{"compound": "nitrided SiO2 film on a 4H-SiC(11-20) substrate", "system": "Si atom (bonded to 4 C at 1.88 to 1.91 Å; 4.2 Å from the defect's centre; 5.3 Å into the 4H-SiC from the interface) at interstitial H (charge +1; 1.9 Å into the 4H-SiC from the interface) in a stack", "method": "r²SCAN ΔSCF on HSE06 geometries", "remark": "atoms' shifts narrowly missed their lab check; one small model of the interface; the frozen core made Si's shifts 12% too large in test molecules", "Si 2p XPS peak shift toward higher binding energy relative to the mean line inside defect-free 4H-SiC [eV]": 0.44}
{"compound": "SiO2 layer on the (110) surface of silicon", "system": "Si atom (bonded to 3 O at 1.62 to 1.63 Å and 1 Si at 2.55 Å; 1.3 Å from the defect's centre; 5.3 Å into the amorphous SiO2 from the other interface) at an O vacancy (charge 0; 5.5 Å into the amorphous SiO2 from the interface) in a stack", "method": "r²SCAN ΔSCF on HSE06 geometries", "remark": "atoms' shifts narrowly missed their lab check; one small model of the interface; the frozen core made Si's shifts 12% too large in test molecules; includes this model's interface dipole", "Si 2p core-level shift relative to the mean binding energy inside defect-free Si [eV]": 3.57}